Random substitution of copper by fluorine in CuAl (C2/m) (6.0 per 100 lattice sites, or 12% of the Cu sites) was studied in PBEsol (remark: many defects may have changed form on relaxing), where its volumetric mass density equals 5.12 g cm⁻³ and its volumetric strain with respect to the ideal crystal with an equal number of sites (error bar of at least 0.5 percentage points) equals 1.0 %.